Computed values

compound; system; functional; remark; c-axis lattice strain upon cell relaxation [%]; in-plane lattice strain (⊥ c) on relaxing the cell [%]; doping-induced linear strain coefficient β (ε = βN) [Å^3]; calculated ΔEg from dopant-induced strain only [eV]
P63mc 4H-SiC with 6.25% Pb occupancy of the C sublattice (3.0×10²¹ cm⁻³); periodic array of neutral dopants, site beside 4 Si (hexagonal), at the undoped r2SCAN lattice, site symmetry 3m; r²SCAN; "not checked against measurements; the structure may be peculiar to so small a cell; another form is close in energy, and other methods may prefer it"; 3.534; 1.878; 8.04; -0.080
InGaZnO₄ (R3m) with [Sr_Zn] = 7.7×10²⁰ cm⁻³ (6.25% of all Zn sites); crystal with Ga and Zn in separate layers, periodic array of neutral dopants, at the undoped r2SCAN lattice, site symmetry m; r²SCAN; not checked against measurements; 0.692; 0.194; 4.70; -0.050